Simulation summary

At the PBEsol+D3(BJ) level, rock-salt SrO (Fm-3m) shows a CBM effective mass of 0.50 m_0. In experiments on it, the electron mass is 0.77 m_e (polaron, Hall mobility). At the PET-OMAD-S (machine-learned potential) level, half-Heusler TiRhSb (F-43m) shows a modulus of rigidity (Hill average) of 51.86 GPa, an isotropic Young's modulus in the Voigt–Reuss–Hill (VRH) scheme of 137.9 GPa, an elastic stiffness constant C$_{11}$ of 198.2 GPa, an elastic stiffness constant C$_{12}$ of 103.7 GPa, an elastic stiffness constant C$_{44}$ of 55.20 GPa and a Poisson's ratio (Voigt–Reuss–Hill average) of 0.330.